Calculated properties

Compound & Symmetry & Method & Remark & Result \\
\hline
NaFe2As2 & I4/mmm & PBE & doubtful & magnetic moment 0.53 Bohr magnetons per atom \\
rhombohedral CHfNbSi & R3m & AM05 & - & D(E) averaged from about 0.2 eV below to about 0.2 eV above E_F 0.733 states/eV per atom; mean magnitude of the group velocity on the Fermi surface 3.290 10⁵ m/s \\